Computed values

Task: estimate the MACE-MPA-0 (machine-learned potential) result for PtNiSi2 (space group Pmc21).
Answer: heat of formation -0.58 eV/atom

Q: What does LDA give for ScSi2NbO8 (space group I-4m2)?
A: The heat of formation is -3.33 eV/atom.